| compound | symmetry | case | theory | remark | result |
|---|---|---|---|---|---|
| GeSi5C6 | No. 156 | neutral copper at an interstitial site (Cu_i), cell size N_atoms = 48 | B3LYP | - | calculated widest gap near the Fermi level 2.772 eV; calculated gap between filled and empty levels 0.000 eV |
| GaAlBi2 | P3m1 | (11-20) surface, 4.5 Å film | SevenNet-l3i5 (machine-learned potential) | - | surface energy 0.31 J/m² |
| Hf3TiCN3 | R3m | - | rev-vdW-DF2 | doubtful: it includes the strain energy of another functional's geometry | formation energy -1.72 eV per atom |
| Sn4TeS3Se4 | No. 156 | - | r2SCAN+D3(BJ) | - | hole mass (harmonic mean over directions) 0.655 m_e |
| Ag2HgSiTe4 | No. 121 | (100) surface plane, 12.6 Å thick | r2SCAN | - | calculated smallest direct gap 1.157 eV |
| aluminum tantalate (AlTaO4) | No. 60 | neutral oxygen vacancy defect (Vac_O) (next to 2 Al and 1 Ta), relative to the pure elements, supercell of 48 atoms | PBE | doubtful: it includes the strain energy of another functional's geometry | formation energy 6.59 eV |
| Li3CoN2 | No. 15 | neutral lithium vacancy defect (Vac_Li) (next to 1 Co, 5 Li and 4 N), cell size N_atoms = 24 | PBE | - | density of states within about 0.4 eV of the Fermi level 0.394 states/eV per atom; spin polarisation near the Fermi level -7.24 %; net spin moment of the cell 1.887 μB; largest spin moment on one atom 0.400 μB |
| LiAlO2 | P41212 | (001) surface, 9.4 Å film | PBE+D3 | - | ionization energy 6.42 eV |